{"compound": "Rh thermal ALD on Rh(111) (precursor: RhCp(1,3-butadiene), first reactant: O₂, second reactant: CH₃OH)", "system": "doses: 10 Pa for 2 s then 100 Pa for 10 s then 100 Pa for 10 s, with 5 s purges", "method": "a mean-field microkinetic model on optB88-vdW//rev-vdW-DF2 (worse than guessing on published processes)", "remark": "this model missed its lab check; the precursor already loosens a ligand as it lands; the model has no sink for the precursor's carbon, so any that stays limits growth", "minimum temperature of the ALD window, scanned from 50 to 400 °C [°C]": 225}
{"compound": "thermal ALD of Ru on Ru(0001) from Ru(PhEt)(chd), then O2, then CH3OH", "system": "doses: 10 Pa for 2 s then 100 Pa for 10 s then 100 Pa for 10 s, with 5 s purges, PhEt: ethylbenzene, chd: 1,3-cyclohexadiene", "method": "a mean-field microkinetic model on rev-vdW-DF2 (worse than guessing on published processes)", "remark": "this model missed its lab check; the model has no sink for the precursor's carbon, so any that stays limits growth; rests on which adsorbates are assumed to crowd each other; the precursor may go on decomposing, so the real window may end far lower; the film may be impure", "minimum temperature of the ALD window, scanned from 50 to 400 °C [°C]": 175}